Simulation summary

r2SCAN gives N-site Si (Si(N)) (site 3 of 6) in In2Al2N3Sb (space group No. 6) (1 of 12 replaced) a lattice constant a of 6.566 Å, a b-axis lattice constant of 3.458 Å, a c-axis length of 12.36 Å, a ⟨dNN⟩ (dopant site, 2-fold coordination) of 2.362 Å and a lattice volume change on a per-atom basis of 5.470 %.
r²SCAN+D3(BJ)-ATM gives In-site Se (Se(In)) in In2Si2O7 (space group No. 227) (1 of 8 replaced) (remark: doubtful: the cell isn't fully relaxed) a substitution energy of 5.69 eV.
vdW-DF-cx predicts that Ti2VO5 (space group C2/c) (remark: doubtful: the moment doesn't fit the electron count, so bands are partly filled on this k-mesh) has a largest local magnetic moment (spin contribution) of 2.090 μ_B.
PBEsol predicts that the (11-20) surface of ZrTaCSn (space group P-3m1) (8.2 Å film) has a N(E) within ~0.2 eV of EF of 0.504 states/eV per atom.
r2SCAN gives In-site Al (Al(In)) in BaAg3In4 (space group No. 123) (Al doping level: 6.25%) a lattice constant a of 4.740 Å, a c-axis length of 9.113 Å, a ⟨dNN⟩ (dopant site, 4-fold coordination) of 2.737 Å and a lattice volume change on a per-atom basis of -0.607 %.
PBEsol gives a (100) film of Zn2Ge3O8 (about 10 Å thick (on the ordered crystal's own axes)) a lattice constant a of 4.950 Å, a b-axis lattice constant of 5.706 Å, a mean NN distance of 1.881 Å and a thickness t measured between outermost atomic centres of 7.474 Å.
PET-OMAD-S (machine-learned potential) gives LaAgCu (space group C2/m) a formation energy from the elements of -0.23 eV atom⁻¹.
r²SCAN+rVV10 predicts that the (10-11) Nb10Ge7 surface (space group No. 162) (t_film = 8.4 Å) (remark: doubtful: it includes the strain energy of another functional's geometry) has an E_surf of 2.17 J/m².
r²SCANh gives a neutral O interstitial (O(i)) in In2Ga5PAs6 (space group No. 160) (supercell of 42 atoms) a calculated maximum gap around the Fermi energy of 0.918 eV and a calculated occupied-unoccupied gap of 0.918 eV.
LDA predicts that the (110) ZnSnBi2 surface (space group No. 122) (t_film = 4.6 Å) has a valence band maximum below the vacuum level of 4.77 eV.
EV93 gives La3Al5SnO14 (space group No. 150) (remark: doubtful) an average electron effective mass of 1.17 m₀.
r²SCAN+SOC gives the (11-20) Ta3W2Mo surface (space group No. 156) (t_film = 6.8 Å) (remark: doubtful) a N(E) within ~0.2 eV of EF of 0.934 states/eV per atom.
PBEsol+DMFT predicts that Co2Ni3Si10 (space group No. 139) has a largest local d moment surviving at long times in the paramagnet of 0.046 μ_B and a highest instantaneous on-site magnetic moment of the d electrons of 1.279 μ_B.
MACE-MPA-0 (machine-learned potential) gives Ba2La4Sb3O2 (space group No. 139) a lowest zone-center optical phonon frequency (negative if imaginary) of 38.41 cm-1.
PET-MAD-S 1.6+D3(BJ) (machine-learned potential) predicts that SiTeI (space group No. 12) has a bulk modulus of 16 GPa.
PBEsol+DMFT gives the (0001) surface of Cr3Fe (space group R-3m) (4.0 Å film) a calculated bandgap energy of 0.00 eV.
LDA gives Ti5MoN6 (space group No. 139) a N(E) within ~0.4 eV of EF of 0.788 states/eV per atom.
PBEsol predicts that As substituting for Ru in Ru2Al3 (space group I4/mmm) (25% As) has a N(E) within ~0.4 eV of EF of 0.238 states/eV per atom.
r2SCAN gives the (100) surface of Cu5Ge (space group C2/m) (11.4 Å film) an E_vac − EF of 4.20 eV.
PET-OMat-S (machine-learned potential) predicts that Zn-site Mg (Mg(Zn)) in TaNi9Zn2 (space group No. 123) (1 of 8 replaced) has a substitution energy of 0.16 eV.
vdW-DF2 predicts that In3Al2P3Sb2 (space group No. 8) has a calculated bandgap energy of 0.33 eV.
PBEsol predicts that neutral Pd on the Mg site (Pd(Mg)) in MgTi2Pd4Zn (space group No. 166) (supercell of 32 atoms) has a N(E) within ~0.4 eV of EF of 0.849 states/eV per atom.
PBEsol predicts that a neutral Sn-site vacancy (V(Sn)) in Mg4AlSn (space group No. 123) (supercell of 24 atoms) has a N(E) within ~0.4 eV of EF of 0.394 states/eV per atom.
evGW0@r²SCAN gives Ca2HfO4 (space group No. 55) a calculated bandgap energy of 6.21 eV.